DFT results

Formula; Space group; System; Functional; Remark; Result
CaRhSn₂; Cmcm; -; SCAN+rVV10; -; mean density of states in a window of roughly ±0.2 eV centred on E_F 0.388 states/eV per atom
Ag₄Au; -; film with its surfaces parallel to the (001) planes, thickness ≈ 10 Å, indexed as {100} in the underlying cubic cell, Li substituted for the outermost Ag; LDA (VWN); -; mean density of states in a window of roughly ±0.2 eV centred on E_F 0.355 states/eV per atom
Ca4PdIn; C2/c; (001) surface, 11.2 Å film; r²SCAN+rVV10; -; mean density of states in a window of roughly ±0.2 eV centred on E_F 0.556 states/eV per atom
Ti4C2O; C2/m; -; BEEF-vdW; -; mean density of states in a window of roughly ±0.2 eV centred on E_F 0.412 states/eV per atom
BaFe₂Si₂(101) slab; I4/mmm; 7.6 Å thick; LDA; -; "mean density of states in a window of roughly ±0.2 eV centred on E_F 1.048 states/eV per atom; spin polarization near E_F -29.23 %; maximum site-projected spin moment 1.820 μB"
AgAu₂GaSc₄; R3̄m; -; PBEsol; -; "mean density of states in a window of roughly ±0.2 eV centred on E_F 0.798 states/eV per atom; G_H 37.43 GPa; Hill-averaged Young's modulus 100.2 GPa; elastic stiffness c11 167.2 GPa; elastic stiffness c12 77.43 GPa; elastic stiffness c13 65.54 GPa"
AgCa₂GaN(010) slab; P2₁/m; 7.2 Å thick; r²SCAN+SOC; -; mean density of states in a window of roughly ±0.2 eV centred on E_F 0.330 states/eV per atom
CoCu2Al3; P3m1; (11-20) surface, 8.2 Å film; HSE06; -; "mean density of states in a window of roughly ±0.2 eV centred on E_F 0.267 states/eV per atom; spin polarization near E_F -2.89 %; maximum site-projected spin moment 1.821 μB"
CuGeHf₂(010) slab; P2₁/m; 7.5 Å thick; r2SCAN; -; mean density of states in a window of roughly ±0.2 eV centred on E_F 0.626 states/eV per atom
AlAu(001) slab; P4/nmm; 21.0 Å thick; PBEsol; -; mean density of states in a window of roughly ±0.2 eV centred on E_F 0.259 states/eV per atom
PdAuSn6Sb2; -; (100) film, about 12 Å thick (on the ordered crystal's own axes), with Pb for the outermost Sn; r2SCAN; -; mean density of states in a window of roughly ±0.2 eV centred on E_F 0.379 states/eV per atom
Ni₂Pt(001) slab; I4₁/amd; 11.0 Å thick; HSE06; -; "mean density of states in a window of roughly ±0.2 eV centred on E_F 0.281 states/eV per atom; spin polarization near E_F -34.44 %; maximum site-projected spin moment 1.208 μB"
AgMgSr; -; film with its surfaces parallel to the (100) planes, thickness: approx. 8 Å, indexing: ordered cell, substitution: Au for outermost Ag; MGGAC; -; mean density of states in a window of roughly ±0.2 eV centred on E_F 0.519 states/eV per atom
Mg4ScZn5; P4/mmm; (101) surface, 12.8 Å film; HSE06; doubtful; mean density of states in a window of roughly ±0.2 eV centred on E_F 0.368 states/eV per atom
Al₂NiTa(110) slab; P4/mmm; 4.0 Å thick; HSE06; -; mean density of states in a window of roughly ±0.2 eV centred on E_F 0.264 states/eV per atom
EuIrSn₂(001) slab; Cmcm; 11.2 Å thick; HSE06; -; "mean density of states in a window of roughly ±0.2 eV centred on E_F 0.425 states/eV per atom; spin polarization near E_F 8.02 %; maximum site-projected spin moment 6.943 μB"